formula; observed; method; index of refraction (n); birefringence Δn
monoclinic HfF4; size of the birefringence 0.04 (at 589 nm); r2SCAN, of the electrons alone, at long wavelengths; 1.614; 0.051